{"compound": "saddle point for the gas-phase SiHCl₂OH + H₂O → SiHCl(OH)₂ + HCl protonolysis reaction", "system": "singlet reaction channel", "method": "ωB97X-D3(BJ)", "magnitude of the imaginary vibrational frequency [cm⁻¹]": 190, "Hirshfeld partial charge summed over the first reactant's atoms [e]": -0.26}